{"formula": "rhombohedral InAl5N6", "sg": "R32", "xc": "LAK", "remark": "doubtful: it includes the strain energy of another functional's geometry", "formation energy from the elements [eV per atom]": -1.14}